hexagonal SnCuLa (P63mc, no. 186) was studied in PET-MAD-S 1.6 (machine-learned potential) (remark: doubtful: it relaxed to a cell whose proportions differ from the given one's by over 8%), where its elastic stiffness constant C44 equals 35.53 GPa, its ν_VRH equals 0.283, its polycrystalline longitudinal elastic wave velocity v_l equals 3.923 km s⁻¹, its transverse elastic wave velocity in the polycrystal equals 2.158 km s⁻¹ and its elastic Debye temperature θ_D equals 244.6 K.

orthorhombic InPdSc (Cmcm, no. 63) was studied in DFT-HSE06, where its calculated bandgap energy equals 0.0 eV.

Within r²SCAN0, tetragonal ordered In0.8Al0.2Sb (I-4, no. 82) is found to have a calculated direct band gap of 1.610 eV.

Within PET-MAD-S 1.6 (machine-learned potential), SrZn2AgGa (I4mm) is found to have a V/N of 21 Å^3/atom.

MnCo (Pm-3m) was studied in WC, where its total magnetic moment per atom equals 2.0 μB per atom.

Within DFT-r2SCAN, cubic W2Nb (Fd-3m, no. 227) (remark: doubtful: two programs disagree under PBEsol) is found to have an intrinsic resistivity at 300 K of 76 micro-ohm cm.

trigonal MgCa2O3 (P-3m1, no. 164) was studied in N12, where its elastic Debye temperature θ_D equals 683.4 K.

Within DFT-r2SCAN, monoclinic Zn3Mg2S2SeTe2 (Cm, no. 8) is found to have a mean nearest-neighbour (NN) distance of zinc for a coordination number of 4 of 2.494 Å and a mean nearest-neighbour (NN) distance of magnesium for a coordination number of 4 of 2.618 Å.

trigonal Mo4NbZr (P-3m1, no. 164) was studied in optB86b-vdW, where its electronic density of states near the Fermi level (within about 0.2 eV) equals 0.670 states/eV per atom.

Within DFT-r2SCAN, MgSc2CAs (P4/mmm) (on the lattice of MgSc2CSb) (remark: without LO-TO splitting) is found to have a highest-frequency Γ mode without LO–TO splitting of 584 cm⁻¹.

monoclinic MoWGe2Si2 (Cm, no. 8) was studied in DFT-PBEsol, where its electronic density of states near the Fermi level (within about 0.2 eV) equals 0.149 states/eV per atom, its VRH shear modulus G equals 170.1 GPa, its modulus of elasticity (Hill average) equals 399.5 GPa, its isotropically averaged Drude plasma energy equals 2.608 eV, its directionally averaged resistivity–mean free path product equals 43.73 10⁻¹⁶ Ω m² and its ν_VRH equals 0.174.

Within DFT-HSE06, monoclinic NiRh4 (C2/m, no. 12) (remark: doubtful) is found to have a V/N of 13 Å^3/atom.